r²SCAN run on copper [No. 225], Co-F pair (Co on Cu's site and F on Cu's site), supercell size: 108 sites finished: distance between the cobalt and fluorine atoms in the most energetically favorable arrangement found = 2.09 Å